Calculated properties

Compound  System  Method  Remark  Result
loss of one F atom from adsorbed AlHF to the surface, forming AlH* and F*, on Al-terminated Al<sub>3</sub>Ta(110)  -  rev-vdW-DF2  this method puts whole depositions too far uphill  reaction energy relative to isolated adsorbed species, without coadsorbate interactions 0.61 eV
elementary step CoI<sub>2</sub>* → CoI* + I* at the Al/Co-terminated (110) surface of CoAl  -  r²SCAN+rVV10//rev-vdW-DF2  this method puts whole depositions too far uphill; the energy of spin polarization is rev-vdW-DF2's; the program warned about an electronic state; the slab's lower magnetic state isn't used  reaction energy relative to isolated adsorbed species, without coadsorbate interactions -0.13 eV
elementary step CH<sub>3</sub>CH(CH<sub>3</sub>)CH<sub>3</sub>* → CH<sub>3</sub>C(CH<sub>3</sub>)CH<sub>3</sub>* + H* on β-Mo<sub>2</sub>N(001) (Mo/N termination)  -  rev-vdW-DF2  not checked against measurements  reaction energy relative to isolated adsorbed species, without coadsorbate interactions -0.06 eV
surface reaction [Mo((CH<sub>3</sub>)<sub>3</sub>CN)(N(CH<sub>3</sub>)<sub>2</sub>)]_ad → [Mo(N(CH<sub>3</sub>)<sub>2</sub>)]_ad + [(CH<sub>3</sub>)<sub>3</sub>CN]_ad on the (111) facet of Mo  -  rev-vdW-DF2  this method puts whole depositions too far uphill  reaction energy relative to isolated adsorbed species, without coadsorbate interactions 0.45 eV
CH<sub>3</sub>NC(a) → CH<sub>2</sub>NC(a) + H(a) on the (110) face of CsCl-prototype RuSi terminated by both Ru and Si  -  RPBE//rev-vdW-DF2  not checked against measurements  reaction energy relative to isolated adsorbed species, without coadsorbate interactions 1.30 eV
reaction Ti(CH3)2Cp2* + H* → Ti(CH3)2(Cp)* + CpH* on Al-terminated Al3Ti(110)  -  optB88-vdW//rev-vdW-DF2  this method puts whole depositions too far uphill  reaction energy relative to isolated adsorbed species, without coadsorbate interactions -0.18 eV
dissociation of adsorbed CH<sub>2</sub>CHC into adsorbed CHCHC and H on Rh(111)  -  RPBE//rev-vdW-DF2  not checked against measurements  reaction energy relative to isolated adsorbed species, without coadsorbate interactions 0.15 eV
pristine Cu(111)  reaction Hf(MeCp)2Me(OMe) → Hf(MeCp)2(OMe)* + Me* (Hf(MeCp)2Me(OMe) = methoxo(methyl)bis(methylcyclopentadienyl)hafnium) at a full inhibitor layer of butanethiol (bound by BuSH → C4H9S* + ½ H2; 6.1 per nm²), less one molecule per cell,, 1.48 nm² supercell  rev-vdW-DF2//r²SCAN+rVV10  not checked against measurements; a product has no bond to the surface, and might desorb; a surface atom is drawn up, over an unknown barrier  reaction energy from the separated reactants to the adsorbed products 1.23 eV
dissociation of adsorbed AlHF into adsorbed AlH and F on Ru(0001)  -  r²SCAN+rVV10//rev-vdW-DF2  this method puts whole depositions too far uphill  reaction energy relative to isolated adsorbed species, without coadsorbate interactions 1.77 eV
reaction (EtCp)* → cyclo[C(CHCH3)CHCHCHCH]* + H* on Al/Ni-terminated NiAl(110)  -  RPBE//rev-vdW-DF2  not checked against measurements  reaction energy relative to isolated adsorbed species, without coadsorbate interactions 0.45 eV
SiCl<sub>3</sub>CH<sub>3</sub>(ads) → CH<sub>3</sub>(ads) + SiCl<sub>3</sub>(ads) on PtSi(011) with Si termination, axes b < a < c  -  optB88-vdW//rev-vdW-DF2  not checked against measurements  reaction energy relative to isolated adsorbed species, without coadsorbate interactions -1.22 eV
elementary step SiI<sub>3</sub>OCH(CH<sub>3</sub>)<sub>2</sub>* → SiI<sub>2</sub>OCH(CH<sub>3</sub>)<sub>2</sub>* + I* over the silicon-terminated (021) facet of C49-phase TiSi<sub>2</sub> (axis convention a < c < b)  -  RPBE//rev-vdW-DF2  not checked against measurements  reaction energy relative to isolated adsorbed species, without coadsorbate interactions -1.08 eV
amorphous HfO<sub>2</sub> with 6.7×10¹⁴ OH/cm²  reaction [C2H5S]* + HfCp(NMe2)3 → NMe2* + [C2H5S]Hf(C5H5)(NMe2)2 (HfCp(NMe2)3 = (cyclopentadienyl)tris(dimethylamido)hafnium) at a full inhibitor layer of ethanethiol (bound by EtSH + OH* → C2H5S* + H2O; 3.3 per nm²), less one molecule per cell,, 1.19 nm² supercell  ωB97M-V//r²SCAN+rVV10  not checked against measurements; one patch of a glass that a learned potential made  reaction energy from the separated reactants to the adsorbed products -1.09 eV
bare Ir(111) surface  reaction CoCp(CO)2 → Co(C5H5)(CO)* + CO* (dissociative adsorption), 1.02 nm² surface cell  r²SCAN+rVV10  not checked against measurements  E<sub>rxn</sub> at the most stable site found (product vs. separated reactants) -3.69 eV
cyclo[C(CH<sub>2</sub>CH<sub>3</sub>)(SiH<sub>3</sub>)CHCHCHCH]* ⟶ cyclo[C(CH<sub>2</sub>CH<sub>3</sub>)(SiH<sub>2</sub>)CHCHCHCH]* + H* on CoSi<sub>2</sub>(111) with Si termination  -  optB88-vdW//rev-vdW-DF2  not checked against measurements  reaction energy relative to isolated adsorbed species, without coadsorbate interactions -0.71 eV
Si<sub>52</sub>N<sub>56</sub>H<sub>16</sub> model of Si-rich a-SiN:H with 13% hydrogen content  reaction Si-Si + HF → Si-F + H-Si of one molecule with one Si-Si bond, at a representative 2.41 Å Si–Si bond, attacked Si coordinated by 1 H, 2 N and 1 Si, leaving Si by 3 N and 1 Si at 107°, 110° and 111° to the bond  PBE0-D3(BJ) on r²SCAN+rVV10 geometries  the same calculation in r2SCAN+rVV10 missed its lab check on reaction energies; the glass is a bond-switching model  E(product) − E(empty glass) − E(free molecule) -0.92 eV
β-Si<sub>3</sub>N<sub>4</sub>(0001) surface with 6.0 NH<sub>2</sub> and 6.0 NH groups per nm²  etch step (*N)2(*NH)SiF + SF4(g) → (*N)2SiF2 + *NH(SF3) (SF4 breaking the Si-N back bond (to *NH)), 1.50 nm² surface cell  RPBE//r²SCAN+rVV10  not checked against measurements  ΔE from the separated reactants to the product 5.06 eV
bond scission step c-[CH(SiI)CHCHCHCH]* → c-[CH(Si)CHCHCHCH]* + I* on the Sc/Si termination of ScSi(010) (lattice constants c < a < b)  -  RPBE//rev-vdW-DF2  not checked against measurements; the program warned about an electronic state  reaction energy relative to isolated adsorbed species, without coadsorbate interactions -1.34 eV
reaction AlH(N(CH3)2)2* → Al(N(CH3)2)2* + H* on Al/Sc-terminated Al3Sc(111)  -  RPBE//rev-vdW-DF2  this method puts whole depositions too far uphill  reaction energy relative to isolated adsorbed species, without coadsorbate interactions -0.17 eV
bare cubic TaN(100), distorted  reaction H2 → H* + H* (with one H going to the surface's N), 1.54 nm² cell  r²SCAN+rVV10  not checked against measurements; a structure isn't fully relaxed; the ideal slab's distortion is peculiar to this cell  reaction energy from the separated reactants to the adsorbed products -0.54 eV
hydroxylated (-111) surface of monoclinic ZrO<sub>2</sub>, with 4.5 bridging OH groups per nm²  reaction butanal → C4H7O* + H* (as an enolate), 1.33 nm² supercell  ωB97M-V//r²SCAN+rVV10  not checked against measurements  reaction energy from the separated reactants to the adsorbed products -0.91 eV
(000-1)-oriented 4H-SiC with an otherwise H-saturated surface  reaction SiH3* + H* → SiH2* + H2(g) (elimination from an adsorbed fragment; the group's H leaves with the other site's H) at two neighbouring top atoms (C-SiH3 and C-H), 0.98 nm² supercell  HSE06-D3(BJ)//r²SCAN+rVV10 with a CCSD(T) cluster correction  not checked against measurements  reaction energy to the separated products 2.07 eV; reaction energy (to the adsorbed products, before desorption) 2.00 eV; desorption energy of the gas-phase product 0.07 eV
surface step CH<sub>3</sub>C(CH<sub>3</sub>)N* + O* → CH<sub>3</sub>C(CH<sub>2</sub>)N* + OH* on the (111) face of nickel  -  optB88-vdW//rev-vdW-DF2  not checked against measurements  reaction energy relative to isolated adsorbed species, without coadsorbate interactions 0.39 eV
amorphous Al<sub>2</sub>O<sub>3</sub> with 7.2×10¹⁴ OH/cm²  reaction O-H* + WF6 → O-WF5* + HF at a full inhibitor layer of acetic acid (bound by AcOH + OH* → C2H3O2* + H2O; 5.4 per nm²), 1.11 nm² supercell  ωB97M-V//r²SCAN+rVV10  not checked against measurements; one patch of a glass that a learned potential made; the reference layer relaxed to a lower form; the slab has a lower form  ΔE, separated reactants → separated products 1.18 eV
Si(111) with every top Si atom bearing a single H  etch step (*Si)GeHCl2 → *SiCl + GeHCl(g) (GeHCl leaving), 1.15 nm² surface cell  ωB97M-V//r²SCAN+rVV10  not checked against measurements  reaction energy to the adsorbed products, before desorption 0.84 eV
elementary step CH<sub>3</sub>CN* → CH<sub>2</sub>CN* + H* at the Co/Si-terminated (100) surface of CoSi  -  r²SCAN+rVV10//rev-vdW-DF2  not checked against measurements; the slab's lower magnetic state isn't used  reaction energy relative to isolated adsorbed species, without coadsorbate interactions 0.59 eV
the reaction Al(hfac)I* → AlI* + hfac* on Al-terminated θ-CuAl2(001)  hfac: hexafluoroacetylacetonate  rev-vdW-DF2  this method puts whole depositions too far uphill; the surface itself rearranges  reaction energy relative to isolated adsorbed species, without coadsorbate interactions 0.18 eV
otherwise clean Si(001)-2×1  reaction SiH2Cl* → SiH2* + Cl* (decomposition of an adsorbed fragment; the group's Cl moves to a surface Si atom that is three or more bonds from its site, and its Si atom bonds to a surface Si atom that is two bonds from its site) at the two atoms of one dimer (Si-SiH2Cl and Ge-Cl), 2.36 nm² cell  r²SCAN+rVV10  not checked against measurements; a state with two lone dangling bonds may have a lower, spin-polarized form  energy of reaction -0.67 eV
Si<sub>40</sub>C<sub>44</sub>H<sub>60</sub> model of a-SiC:H at 42 at% H  reaction Si-C + NH3 → Si-NH2 + H-C of one molecule with one Si-C bond, one representative site: d(Si–C) = 1.88 Å, attacked Si neighbors 4 C, leaving C neighbors 2 H + 2 Si, ∠Si–C–X = 107°, 108°, 111° from this bond  r²SCAN on r²SCAN+rVV10 geometries  the same calculation in r2SCAN+rVV10 missed its lab check on reaction energies; the glass is a bond-switching model  E(product) − E(empty glass) − E(free molecule) 1.49 eV
otherwise hydrogen-terminated Ge(110) surface  reaction GeH2(g) → GeH2* (addition to dangling bonds; the Ge atom bridges the two sites) at two bonded surface atoms (bare Ge and bare Ge), 1.36 nm² surface cell  HSE06-D3(BJ)//r²SCAN+rVV10 with a ωB97M-V cluster correction  not checked against measurements  ΔE<sub>rxn</sub> from the separated reactants to the product -1.98 eV
elementary step IrCl(CO)<sub>3</sub>* + AlI<sub>2</sub>* → Ir(CO)<sub>3</sub>* + AlClI<sub>2</sub>* on Al/Ir-terminated IrAl(110)  -  RPBE//rev-vdW-DF2  this method puts whole depositions too far uphill  reaction energy relative to isolated adsorbed species, without coadsorbate interactions -1.50 eV
reaction NiCp2* → Ni(Cp)* + (Cp)* on Si-terminated NiSi2(111)  -  optB88-vdW//rev-vdW-DF2  this method puts whole depositions too far uphill  reaction energy relative to isolated adsorbed species, without coadsorbate interactions -1.89 eV